With DFT-r2SCAN, we obtain for nitrogen at the coincidence-lattice interface of iridium (111) with the (0001) face of β-phase Si3N4 (substituting for Ir 0.2 Å from the interface plane, one solute atom per 1.60 nm², matched at 25:3 surface cells, rotated by 30°, Si3N4 strained by 3.2% and 3.2%) (remark: not checked against measurements; an idealized interface, with no sites tried inside the Si3N4; the solute relaxes over 1 Å off that site) a segregation energy from an interstitial site in bulk Ir (negative if bound) of -1.77 eV.

With LDA on r2SCAN+rVV10 geometries, we obtain for polar orthorhombic Pca2₁ HfO2 with an O vacancy at the 180° domain wall on (100) (with the tetragonal pattern reversed and the polar layers in register, charge +1, defect at (0.25, 0.75, 0.25) of the non-polar parent's cell, 3-fold O site, one defect per 51 Å² of wall, wall moving with oxygen crossing the cation plane) (remark: not checked against measurements; the wall slides freely from some places; uncorrected for its images' field, which can attract the wall) a highest overall climb for the wall to pass the defect (easier direction) of 0.702 eV and a highest overall climb for the wall to pass the defect (harder direction) of 0.723 eV.